Calculations on the (110) surface of Ca4In2O (I41/amd) (8.6 Å film) with DFT (PBEsol) yield a γ_surf of 0.87 J m-2.
With HSE06 hybrid DFT, we obtain for TaNb₂C₃(100) surface (P4/nmm, No. 129) (thickness t = 9.4 Å) (remark: doubtful: it includes the strain energy of another functional's geometry) a γ_surf of 3.34 J m-2.